Calculated properties

We ran HSE06 on r2SCAN geometries on an O atom (bonded to 2 Ga and 1 Zn; 2.72 Å from the defect) at an O vacancy (charge 0; the missing O was bonded to 1 In, 2 Ga and 1 Zn; nearest metals Ga at 1.7 Å, Zn at 1.8 Å, In at 2.4 Å, Ga at 2.5 Å and Ga at 3.4 Å) in a-InGaZnO4 (low density, 5.53 g/cc) (remark: such values missed their lab check; a learned potential made the glass) and found that its quadrupole coupling C_Q of ¹⁷O is 6.02 MHz.